* adsorbate-free Pd (111) facet, surface Pd atom (bonded to H and 9 Pd; level with the adsorbate-free surface's top heavy atom; one of 3 alike) beside the adsorbed product of the step H2O → OH* + H* (H2O dissociates at a bond to H), θ = 0.95 nm⁻²: r2SCAN ΔSCF on r2SCAN+rVV10 geometries (remark: the product may have lower forms) Pd 3d5/2 core-level binding energy relative to EF (calibrated against one experimental peak) 335.07 eV, Pd 3d5/2 binding energy shift relative to the substrate peak -0.02 eV, initial-state contribution to the Pd 3d5/2 core-level shift relative to the substrate peak -0.27 eV, final-state (screening) contribution to the Pd 3d5/2 binding energy shift from the substrate line 0.25 eV